Calculated properties

When MoSc2O6 (P4_2/mnm, tetragonal) is calculated with DFT-r2SCAN, the phonon cutoff frequency is 832 cm^-1, the first moment of the normalized phonon density of states is 372 cm^-1, the Debye temperature from the mean phonon frequency is 713 K, the maximum phonon gap width Δω_max is 23 cm^-1, the zero-point energy is 69.1 meV per atom and the c_V(298 K) is 0.601 kJ/(kg K).